Computed values

the Te(SH) + SH dissociation channel of the isolated Te(SH)2 molecule was studied in B2GP-PLYP-D3(BJ)//ωB97X-D3(BJ) (remark: not checked against measurements), where its bond dissociation energy at 0 K equals 2.13 eV.
Within rev-vdW-DF2, the splitting of surface-bound MoNBr3 into surface-bound MoBr3 and one nitrogen adatom on the (001) face of beta-Mo2N terminated by molybdenum and nitrogen (remark: this method missed its lab check; the barrier may be far too high, as the path may not begin at the reactant's lowest pose; a reactant or product has no intact minimum) is found to have an activation barrier from the adsorbed reactant of 1.50 eV.
splitting of surface-bound Ir(CF3C(O)CC(CF3)O)(CO)2 into surface-bound Ir(CO)2 and CF3C(O)CC(CF3)O on iridium(211) was studied in optB88-vdW//rev-vdW-DF2 (remark: the same calculation in rev-vdW-DF2 missed its lab check), where its activation barrier from the adsorbed reactant equals 0.06 eV.
The etch step *HfCl + HCl(g) → *HfCl-Cl + H (on 1 O) (HCl splitting its H-Cl bond; once the site has reacted with 1 HCl) on bare monoclinic HfO2(-111) (1.31 nm² cell) was studied in r2SCAN+rVV10 (remark: not checked against measurements; a higher saddle may lie on the way; a lower path may exist; the saddle covers only a later part of the step), where its activation barrier (from the start of the path) equals 0.43 eV and its transition-state energy (relative to the separated reactants) equals -0.76 eV.
Within r2SCAN+rVV10 + transition-state theory with a kT/h prefactor, an O vacancy near the interface of SiO2 on Si0.75Ge0.25(001) strained to Si (0.1 Å into the amorphous SiO2 from interface 1, total charge 0, reaction: Si-Si + HF → Si-F + H-Si) (remark: one path at one site in one model; not checked against measurements) is found to have a log10 of the zero-point-corrected forward rate per second (at 125 °C) of -5.4, a log10 of the zero-point-corrected forward rate per second (at 400 °C) of 2.3, a log10 of the zero-point-corrected reverse rate per second (at 125 °C) of -22.1 and a log10 of the zero-point-corrected reverse rate per second (at 400 °C) of -7.6.
The reaction [C4H9O3P]H* + MoO2Cl2 → [C4H9O3P]MoO2Cl* + HCl at a full inhibitor layer of butylphosphonic acid (bound by BuPO3H2 + OH* → PC4H10O3* + H2O; 3.4 per nm²) on a-SiO2 (4.1 OH/nm²) (cell footprint 1.45 nm²) was studied in r2SCAN+rVV10 (remark: one patch of a glass that a learned potential made; the slab has a lower form), where its reacting H-Cl distance at the transition state equals 1.47 Å, its reacting Mo-O distance at the transition state equals 2.29 Å, its reacting O-H distance at the transition state equals 1.30 Å and its reacting Mo-Cl distance at the transition state equals 2.81 Å.
Within ωB97M-V//ωB97X-D3(BJ), the gas-phase dissociative ionization e⁻ + Rh(acac)2 → Rh(acac) + acac⁺ (rearranged) + 2 e⁻ (acac: acetylacetonato) (remark: not checked against measurements; a ground state's spin is unsure; spin-contaminated) is found to have a thermochemical threshold energy at 0 K of 12.22 eV.
gaseous InMe(OiPr) (name: isopropoxo(methyl)indium) was studied in ωB97M-V//ωB97X-D3(BJ), where its In 5s share of the orbital emptied by vertical ionization equals 32 %, its In 5p share of the orbital emptied by vertical ionization equals 25 %, its C 2p share of the orbital emptied by vertical ionization equals 19 %, its O 2p share of the orbital emptied by vertical ionization equals 12 %, its share of the orbital emptied by vertical ionization that lies outside the free atoms' occupied shells equals 7 % and its root-mean-square radius of the orbital emptied by vertical ionization equals 2.0 Å.
the tetragonal polymorph of ZrO2 (P42/nmc) with 6.25% of its cation sites taken by Si and 6.25% by Sn (fully relaxed, single Zr28Si2Sn2O64 SQS) was studied in LDA (remark: not checked against measurements), where its shortest edge of the pseudocubic cell equals 5.011 Å, its middle edge of the pseudocubic cell equals 5.022 Å and its longest edge of the pseudocubic cell equals 5.145 Å.
gaseous IrO2 (10 Pa diluted in 100 Pa N2) was studied in unimolecular rate theory on r2SCAN-D4//PBE0-D3(BJ) (remark: the same calculation in ωB97M-V missed its lab check on main-group rates; the program warned about an electronic state), where its log10 of the total one-step unimolecular decomposition rate in s⁻¹ (100 °C) equals -57.6, its log10 of the total one-step unimolecular decomposition rate in s⁻¹ (200 °C) equals -43.4, its log10 of the total one-step unimolecular decomposition rate in s⁻¹ (300 °C) equals -34.2 and its log10 of the total one-step unimolecular decomposition rate in s⁻¹ (400 °C) equals -27.8.
gaseous Ru(allyl)2(CO) (name: bis(allyl)(carbonyl)ruthenium) was studied in ωB97X-D3(BJ), where its Hirshfeld charge on the Ru atom equals 0.40 e, its Hirshfeld charge on each allyl ligand equals -0.15 e and its Hirshfeld charge on the carbonyl ligand equals -0.10 e.
An O-on-N substitution in h-BN (at the measured lattice, charge 0, spin 1/2, about Cs symmetry, nucleus: N with 3 B at 1.43 to 1.46 Å, 3.88 Å from the atom with the most spin, mean of 2 alike) was studied in HSE06 (remark: the sign means little, as η is near 1), where its quadrupole coupling eQVzz/h of ¹⁴N equals -0.19 MHz and its field-gradient asymmetry η equals 0.96.